[PET-OMAD-S (machine-learned potential)] Hf2PdPt3 (P4mm, tetragonal): average volume per atom = 16.7 Å³ per atom